At the HSE06 level, a neutral vacant S site in rhombohedral ordered SnS<sub>0.75</sub>SeTe<sub>0.25</sub> [R3m] (pure-element reservoirs, 24-atom supercell) (remark: doubtful: it includes the strain energy of another functional's geometry) shows a formation energy E<sub>f</sub> of 1.34 eV.

At the HSE06 level, the orthorhombic Nb<sub>3</sub>WMo<sub>8</sub> (001) surface [Immm] (film thickness 4.7 Å) shows a calculated bandgap of 0.00 eV.